DFT results

PbTi2KO6 (space group No. 15) / r²SCAN / formation energy: -2.55 eV per atom
SnNi2Pd (space group No. 123) / RPA@r2SCAN (remark: doubtful: it includes the strain energy of another functional's geometry) / formation energy: -0.32 eV per atom
Bi2Se2Te (space group No. 160), +3% biaxial strain in the (0001) plane / rev-vdW-DF2 / energy relative to the unstrained cell: 11.40 meV/atom / mean in-plane stress, positive in tension: 2.001 GPa
GaIn3As2Sb2 (space group No. 25), +1% uniaxial strain along [010] / GGA-PBEsol / energy relative to the unstrained cell: 0.512 meV/atom / uniaxial stress, positive in tension: 0.688 GPa